Simulation summary

According to AM05, Ag9InSn2 (space group P-6m2, hexagonal) has a cell volume per atom of 18.6 Å³/atom.